According to r2SCAN+rVV10, monoclinic Na3Y2TiTe6 [C2/m] has a Bader volume averaged over Na sites of 10.0 Å^3, a Bader volume averaged over Y sites of 16.2 Å^3, a Bader volume averaged over Ti sites of 12.6 Å^3 and a Bader volume averaged over Te sites of 47.0 Å^3.

At the r2SCAN+rVV10 level, monoclinic LiBeInBr4 [P2_1/m] shows a Bader volume averaged over Li sites of 4.2 Å^3, a Bader volume averaged over Be sites of 2.1 Å^3, a Bader volume averaged over In sites of 30.6 Å^3 and a Bader volume averaged over Br sites of 37.3 Å^3.

At the r2SCAN+rVV10 level, monoclinic mercury(II) cyanamide [P2_1/c] shows a Bader volume averaged over Hg sites of 20.7 Å^3, a Bader volume averaged over C sites of 7.4 Å^3 and a Bader volume averaged over N sites of 16.0 Å^3.

According to r2SCAN, CaIr2Al10 [Cmcm] has a Bader volume averaged over Ca sites of 13.2 Å^3, a Bader volume averaged over Ir sites of 40.8 Å^3 and a Bader volume averaged over Al sites of 11.6 Å^3.

According to r2SCAN+U, tetragonal cesium neptunate [I4/mmm] has a Bader volume averaged over Cs sites of 34.2 Å^3, a Bader volume averaged over Np sites of 14.0 Å^3 and a Bader volume averaged over O sites of 15.2 Å^3.

At the r2SCAN+rVV10 level, monoclinic C3H8NO6PZn [P2_1/c] shows a Bader volume averaged over N sites of 11.5 Å^3, a Bader volume averaged over H sites of 4.3 Å^3, a Bader volume averaged over Zn sites of 10.7 Å^3, a Bader volume averaged over C sites of 7.0 Å^3, a Bader volume averaged over P sites of 2.8 Å^3 and a Bader volume averaged over O sites of 16.2 Å^3.

At the r2SCAN level, tetragonal VNi14Ga [P4/mmm] shows a Bader volume averaged over V sites of 9.1 Å^3, a Bader volume averaged over Ni sites of 10.9 Å^3 and a Bader volume averaged over Ga sites of 10.7 Å^3.

According to r2SCAN, rhombohedral Au2InGe [R-3m] has a Bader volume averaged over Au sites of 24.4 Å^3, a Bader volume averaged over In sites of 18.9 Å^3 and a Bader volume averaged over Ge sites of 16.2 Å^3.

At the r2SCAN level, orthorhombic Ba3MgAg [Cmcm] shows a Bader volume averaged over Ba sites of 41.2 Å^3, a Bader volume averaged over Mg sites of 46.4 Å^3 and a Bader volume averaged over Ag sites of 47.4 Å^3.

At the r2SCAN level, trigonal ordered Ba0.5Sr0.5ZnSi [P-3m1] shows a Bader volume averaged over Ba sites of 28.2 Å^3, a Bader volume averaged over Sr sites of 19.9 Å^3, a Bader volume averaged over Zn sites of 21.0 Å^3 and a Bader volume averaged over Si sites of 30.9 Å^3.

According to r2SCAN, CaRhIn5 [P4/mmm] has a Bader volume averaged over Ca sites of 14.1 Å^3, a Bader volume averaged over Rh sites of 21.9 Å^3 and a Bader volume averaged over In sites of 25.3 Å^3.

At the r2SCAN level, monoclinic FeSiP6 [C2/m] shows a Bader volume averaged over Fe sites of 10.3 Å^3, a Bader volume averaged over Si sites of 8.0 Å^3 and a Bader volume averaged over P sites of 17.4 Å^3.

According to r2SCAN, ScCoBC [P4/nmm] has a Bader volume averaged over Sc sites of 9.3 Å^3, a Bader volume averaged over Co sites of 11.5 Å^3, a Bader volume averaged over B sites of 6.8 Å^3 and a Bader volume averaged over C sites of 15.1 Å^3.

According to r2SCAN, orthorhombic iron diboride [Pmmn] has a Bader volume averaged over Fe sites of 8.9 Å^3 and a Bader volume averaged over B sites of 7.0 Å^3.

At the r2SCAN+rVV10 level, monoclinic selenium [Cc] shows a Bader volume averaged over Se sites of 29.3 Å^3.

According to r2SCAN+U, monoclinic Li4Co3Fe(PO4)4 [Pm] has a Bader volume averaged over Li sites of 3.1 Å^3, a Bader volume averaged over Co sites of 9.7 Å^3, a Bader volume averaged over Fe sites of 9.9 Å^3, a Bader volume averaged over P sites of 2.8 Å^3 and a Bader volume averaged over O sites of 13.9 Å^3.

According to r2SCAN, monoclinic LiTiVSe4 [Cm] has a Bader volume averaged over Li sites of 3.8 Å^3, a Bader volume averaged over Ti sites of 9.6 Å^3, a Bader volume averaged over V sites of 10.5 Å^3 and a Bader volume averaged over Se sites of 30.6 Å^3.

According to r2SCAN, rhombohedral Mg4Ni5Bi4 [R3m] has a Bader volume averaged over Mg sites of 6.3 Å^3, a Bader volume averaged over Ni sites of 18.5 Å^3 and a Bader volume averaged over Bi sites of 30.9 Å^3.

At the r2SCAN level, MgCo8 [I4/mmm] shows a Bader volume averaged over Mg sites of 4.8 Å^3 and a Bader volume averaged over Co sites of 12.2 Å^3.

According to r2SCAN, tetragonal HfZr2AgN [P4/mmm] has a Bader volume averaged over Hf sites of 16.6 Å^3, a Bader volume averaged over Zr sites of 15.7 Å^3, a Bader volume averaged over Ag sites of 27.6 Å^3 and a Bader volume averaged over N sites of 12.2 Å^3.

According to r2SCAN, orthorhombic Sr3Cu4Ga4 [Immm] has a Bader volume averaged over Sr sites of 19.5 Å^3, a Bader volume averaged over Cu sites of 20.7 Å^3 and a Bader volume averaged over Ga sites of 23.9 Å^3.

At the r2SCAN level, tetragonal CoAuSn4 [P4/mmm] shows a Bader volume averaged over Co sites of 15.4 Å^3, a Bader volume averaged over Au sites of 25.0 Å^3 and a Bader volume averaged over Sn sites of 23.3 Å^3.

At the r2SCAN level, triclinic NH4Ge3O4(BO4) [P-1] shows a Bader volume averaged over N sites of 15.9 Å^3, a Bader volume averaged over H sites of 2.7 Å^3, a Bader volume averaged over Ge sites of 7.7 Å^3, a Bader volume averaged over B sites of 1.2 Å^3 and a Bader volume averaged over O sites of 16.0 Å^3.

At the r2SCAN level, orthorhombic Mg2Zn [Pnma] shows a Bader volume averaged over Mg sites of 7.9 Å^3 and a Bader volume averaged over Zn sites of 41.6 Å^3.